Simulation summary

Crystal	Space group	System	Functional	Grain-interior phonon thermal conductivity parallel to a at 100 nm grain size [W/m-K]	Intragrain lattice thermal conductivity along b for a grain size of 100 nm [W/m-K]	Grain-interior phonon thermal conductivity parallel to c at 100 nm grain size [W/m-K]
MnHfBr6	P-31c, trigonal	at T = 300 K	r2SCAN+U+rVV10	1.0	1.0	0.37
Mg2FeNbO6	R3	at 300 K	r2SCAN+U	5.0	5.0	4.7